1. YPSe2S2 [P-1, no. 2]: r2SCAN+rVV10 mean Bader effective charge QB of Y 2.00 e, mean Bader effective charge QB of P 1.09 e, mean Bader effective charge QB of Se -0.65 e, mean Bader effective charge QB of S -0.90 e
2. Al3PdRhNiZr3 [P-6, no. 174]: DFT-r2SCAN mean Bader effective charge QB of Zr 1.57 e, mean Bader effective charge QB of Ni -2.95 e, mean Bader effective charge QB of Rh -2.47 e, mean Bader effective charge QB of Pd -2.21 e, mean Bader effective charge QB of Al 0.97 e
3. Hf4Sc3 [P6_3/m, no. 176]: DFT-r2SCAN mean Bader effective charge QB of Sc 0.99 e, mean Bader effective charge QB of Hf -0.74 e
4. CoCaP4O12 [C2/c, no. 15]: r2SCAN+U mean Bader effective charge QB of Ca 1.68 e, mean Bader effective charge QB of Co 1.53 e, mean Bader effective charge QB of P 3.88 e, mean Bader effective charge QB of O -1.56 e
5. MnZn2N3 [Cmc2_1, no. 36]: DFT-r2SCAN mean Bader effective charge QB of Zn 1.16 e, mean Bader effective charge QB of Mn 1.64 e, mean Bader effective charge QB of N -1.32 e
6. C12H19Cl3N2O [P1, no. 1]: r2SCAN+rVV10 mean Bader effective charge QB of C 0.14 e, mean Bader effective charge QB of H 0.16 e, mean Bader effective charge QB of O -1.17 e, mean Bader effective charge QB of N -1.18 e, mean Bader effective charge QB of Cl -0.42 e
7. NaAlNbP3O12 [R3c, no. 161]: DFT-r2SCAN mean Bader effective charge QB of Na 0.91 e, mean Bader effective charge QB of Al 2.64 e, mean Bader effective charge QB of Nb 3.01 e, mean Bader effective charge QB of P 3.92 e, mean Bader effective charge QB of O -1.53 e
8. Y5La3Se8 [R-3m, no. 166]: r2SCAN+rVV10 mean Bader effective charge QB of La 1.46 e, mean Bader effective charge QB of Y 1.71 e, mean Bader effective charge QB of Se -1.62 e
9. Al2ZnCu4Mg [P4/mmm, no. 123]: DFT-r2SCAN mean Bader effective charge QB of Mg 1.60 e, mean Bader effective charge QB of Cu -1.03 e, mean Bader effective charge QB of Zn 0.16 e, mean Bader effective charge QB of Al 1.18 e
10. Cu2AgTl2F7 [I4/mmm, no. 139]: r2SCAN+U mean Bader effective charge QB of Tl 0.87 e, mean Bader effective charge QB of Ag 0.82 e, mean Bader effective charge QB of Cu 1.44 e, mean Bader effective charge QB of F -0.78 e
11. BeSe [P4/nmm, no. 129]: r2SCAN+rVV10 mean Bader effective charge QB of Be 1.64 e, mean Bader effective charge QB of Se -1.64 e
12. RhCoFe4Si2 [P-4m2, no. 115]: DFT-r2SCAN mean Bader effective charge QB of Fe 0.21 e, mean Bader effective charge QB of Co -0.30 e, mean Bader effective charge QB of Rh -0.95 e, mean Bader effective charge QB of Si 0.20 e